h-BN (space group P6_3/mmc), B-on-N antisite defect paired with a B-on-N antisite defect (BN–BN), at the measured lattice, charge -1, spin 1/2, about Cs symmetry, nucleus: B with 2 N at 1.43 to 1.44 Å and 1 B at 1.60 Å, 1.6 Å from the atom with the most spin, mean of 2 alike by r2SCAN on HSE06 geometries => boron-11 quadrupole coupling constant (QCC) 4.23 MHz, Voronoi spin population of the atom 0.068 electrons